Simulation summary

compound & symmetry & case & functional & remark & result \\
\hline
CaGaAl3ON4 & R3m & temperature: 300 & Boltzmann equation in r2SCAN & - & average κ$_{L}$ at 300 K (BTE, r2SCAN) 54.49 W m-1 K-1; lattice thermal conductivity along the least conductive direction at 300 K (r2SCAN) 25.1 W m-1 K-1; ratio of maximum to minimum directional lattice thermal conductivity at 300 K from the Boltzmann transport equation with the r2SCAN functional 2.75; average phonon linewidth-to-frequency ratio at 300 K from the Boltzmann transport equation with r2SCAN 0.40 %; proportion of κ$_{L}$ due to wave-like phonon tunnelling at 300 K (Boltzmann equation, r2SCAN) 0.00 % \\
carbon disulfide (CS$_{2}$) & Cmce, No. 64 & - & rev-vdW-DF2 & - & magnetization M 0.00 μ_B/atom \\
RbBa$_{2}$GaSe$_{4}$ & Pnma, No. 62 & temperature: 300 & Boltzmann equation in r2SCAN & - & average κ$_{L}$ at 300 K (BTE, r2SCAN) 0.43 W m-1 K-1; κ$_{lat}$ along the lowest-conductivity axis (T = 300 K, BTE, r²SCAN) 0.40 W m-1 K-1; ratio of maximum to minimum directional lattice thermal conductivity at 300 K from the Boltzmann transport equation with the r2SCAN functional 1.19; mean fractional phonon linewidth ⟨Γ/ω⟩ at T = 300 K from r²SCAN 4.7 % \\
Li$_{3}$ScMo$_{2}$Ir$_{6}$ & P-3m1, No. 164 & - & r2SCAN+rVV10 & - & formation enthalpy -0.35 eV atom⁻¹ \\
Cs2CaCdF6 & Fm-3m & - & DFT (r2SCAN) & - & computed energy band gap 6.19 eV \\
Mg$_{2}$GeSe$_{3}$ & Imm2, No. 44 & - & r2SCAN+rVV10 & - & compression modulus 62 GPa \\
cubic titanium hydride & - & - & DFT (r2SCAN) & the magnetic order is undecided & magnetization M 0.07 μ_B/atom \\
VPd$_{2}$ & Immm, No. 71 & j: 0.8, double counting: fixed, bands: r2scan, kelvin: 600 & r2SCAN+DMFT at 600 K with J = 0.8 eV and a fixed double counting & with mostly assumed scattering & DMFT power factor in the paramagnetic state at 600 K 0.0 μW/(cm K²); electronic contribution to the thermal conductivity of the paramagnetic phase at 600 K (DMFT) 26.6 W m-1 K-1 \\
CsSnAs & P63mc & temperature: 600, bands: hse06, carriers: holes, doping: 19 & AMSET without the carriers' screening of phonons (r2SCAN's bands fitted to HSE06's, with spin-orbit coupling) & - & p-type Seebeck coefficient S (10¹⁹ cm⁻³, 600 K, AMSET) 293 μV/K \\
CaPbCu$_{2}$SnTe$_{4}$ & F222, No. 22 & - & r2SCAN+rVV10 & - & V/N 29.2 A^3/atom \\
CuGe2AsTe & P21/c & - & r2SCAN+rVV10 & - & spectral bandwidth of optical hyperbolicity 0.93 eV; CIE 1976 a,b chroma 4; CIELAB L* 66; CIE a* -3; yellowness (b*) -2; minimum principal-axis plasma energy ħω_p,min 0.23 eV \\
Lu$_{2}$Ni$_{2}$O$_{7}$ & Fd-3m, No. 227 & temperature: 300, grain: 50 & r2SCAN+U & - & κ$_{ph}$ ∥ c (300 K, BTE, r2SCAN with Hubbard U) 8.64 W m-1 K-1; fraction of bulk lattice thermal conductivity retained at a grain size of 50 nm (300 K, r2SCAN+U) 45 % \\
Be$_{2}$SnGeP$_{4}$ & P-4m2, No. 115 & - & DFT (r2SCAN) & - & V/N 18.7 A^3/atom \\
Na$_{2}$BaTe & I4/mmm, No. 139 & - & r2SCAN+rVV10 & - & formation enthalpy -0.97 eV atom⁻¹ \\
LiCoGa$_{2}$ & Fm-3m, No. 225 & - & r2SCAN+rVV10 & - & compression modulus 111 GPa \\
La$_{6}$Al$_{16}$Sn$_{16}$Sb$_{21}$ & P-3m1, No. 164 & gap: HSE06, wavelength: 365, period: 100, width: 30, height: 150 & Meep, on r2SCAN & - & WGP extinction ratio at 365 nm 54.1 dB; 365 nm transmittance as a wire-grid polarizer 59 % \\